Formula & Case & Method & Remark & Standard half-cell reduction potential versus SHE [V] \\
\hline
half-cell reaction [WOF₄(H₂O)]⁻(aq) + H⁺(aq) + e⁻ ⇌ [WF₄(OH)(H₂O)]⁻(aq) & - & ωB97M-V/C-PCM//B3LYP-D4 with no outer waters & the same calculation in ωB97M-V/SMD missed its lab check & -0.92 \\
the aqueous half-reaction [WOCl2(OH)2(H2O)]⁻ + H⁺ + e⁻ ⇌ [WCl2(OH)3(H2O)]⁻ & - & ωB97M-V/SMD//B3LYP-D4 with 12 explicit outer waters & the method's mean absolute error on like measurements is 0.19 V & -0.40 \\
the aqueous half-reaction [SnCl2(OH)2(H2O)2] + 2 H⁺ + 2 e⁻ ⇌ [SnCl2(H2O)] + 3 H2O & - & ωB97M-V/SMD//B3LYP-D4 with no outer waters & this method missed its lab check; the method's mean absolute error on like measurements is 0.49 V & 0.45 \\
electrode reaction [PtCl₂(OH)₄]²⁻ + 2H⁺ + 2e⁻ ⇄ [PtCl₂(OH)₂]²⁻ + 2H₂O (aqueous) & - & LC-ωPBE-D3(BJ)/SMD//B3LYP-D4 with no outer waters & the same calculation in ωB97M-V/SMD missed its lab check; the method's mean absolute error on like measurements is 0.44 V & 1.06 \\
aqueous half-reaction [Cu(H₂PO₂)(H₂O)₅]⁺ + e⁻ → [Cu(H₂PO₂)(H₂O)₂] + 3 H₂O & ligand, in any protonation state: hypophosphite & LC-ωPBE-D3(BJ)/SMD//B3LYP-D4 with no outer waters and a literature proton hydration energy & the same calculation in ωB97M-V/SMD missed its lab check; the method's mean absolute error on like measurements is 0.44 V & 0.68 \\
aqueous half-reaction [As(HPO4)(OH)4]⁻ + 2 e⁻ ⇌ [AsO(PO4)(OH)]³⁻ + 2 H2O & ligand, in any protonation state: phosphate & ωB97M-V/C-PCM//B3LYP-D4 with no outer waters and a literature proton hydration energy & the same calculation in ωB97M-V/SMD missed its lab check & -0.33 \\
the aqueous half-reaction [WO2Cl(OH)(H2O)2] + H⁺ + e⁻ ⇌ [WOCl(OH)2(H2O)2] & - & r2SCAN-D4/SMD//B3LYP-D4 with no outer waters & the same calculation in ωB97M-V/SMD missed its lab check; the method's mean absolute error on like measurements is 0.26 V & -0.57 \\
reduction of [TiOCl₂(OH)₂(H₂O)]²⁻ by e⁻ and H⁺ to [TiCl₂(OH)₃(H₂O)]²⁻ in water & - & r2SCAN-D4/SMD//B3LYP-D4 with 12 explicit outer waters & the method's mean absolute error on like measurements is 0.30 V; a species often fell apart among outer waters & -0.78 \\
redox couple [VOF(OH)(H₂O)₃] + H⁺ + e⁻ ⇌ [VF(OH)₂(H₂O)₃] (aq) & - & ωB97M-V/C-PCM//B3LYP-D4 with no outer waters & the same calculation in ωB97M-V/SMD missed its lab check & 0.57 \\
aqueous half-reaction [Cu(C₆H₅O)(H₂O)₅]⁺ + e⁻ → [Cu(C₆H₅O)(H₂O)₂] + 3 H₂O & ligand, in any protonation state: phenolate & ωB97M-V/SMD//B3LYP-D4 with 12 explicit outer waters & the method's mean absolute error on like measurements is 0.19 V & 0.02 \\
the aqueous half-reaction [Cu(C4H5NO4)(H2O)2] + e⁻ ⇌ [Cu(C4H5NO4)(H2O)]⁻ + H2O & ligand, in any protonation state: L-aspartate & LC-ωPBE-D3(BJ)/SMD//B3LYP-D4 with no outer waters and a literature proton hydration energy & the same calculation in ωB97M-V/SMD missed its lab check; the method's mean absolute error on like measurements is 0.44 V & 0.23 \\
aqueous [VOF(OH)(H₂O)₃]/[VF(OH)₃(H₂O)]⁻ couple with release of H₂O & - & LC-ωPBE-D3(BJ)/SMD//B3LYP-D4 with no outer waters and a literature proton hydration energy & the same calculation in ωB97M-V/SMD missed its lab check; the method's mean absolute error on like measurements is 0.44 V & -0.01 \\
the aqueous half-reaction [Cu(NH3)3(H2O)3]³⁺ + e⁻ ⇌ [Cu(NH3)3(H2O)2]²⁺ + H2O & - & r2SCAN-D4/SMD//B3LYP-D4 with no outer waters and a literature proton hydration energy & the same calculation in ωB97M-V/SMD missed its lab check; the method's mean absolute error on like measurements is 0.26 V & 2.16 \\
aqueous [Ni(NH₃)(H₂O)₅]³⁺ + e⁻ → [Ni(NH₃)(H₂O)₅]²⁺ & - & ωB97M-V/SMD//B3LYP-D4 with no outer waters and a literature proton hydration energy & this method missed its lab check; the method's mean absolute error on like measurements is 0.49 V & 3.41 \\
the aqueous half-reaction [WOCl2(OH)(H2O)2] + H⁺ + e⁻ ⇌ [WCl2(OH)2(H2O)2] & - & PBE0-D3(BJ)/SMD//B3LYP-D4 with no outer waters & the same calculation in ωB97M-V/SMD missed its lab check; the method's mean absolute error on like measurements is 0.38 V & -0.51 \\
aqueous half-reaction [Cu(C₃H₆NO₂)(H₂O)₄]⁺ + e⁻ → [Cu(C₃H₆NO₂)(H₂O)] + 3 H₂O & ligand, in any protonation state: β-alaninate & r2SCAN-D4/SMD//B3LYP-D4 with 12 explicit outer waters & the method's mean absolute error on like measurements is 0.30 V & -0.18 \\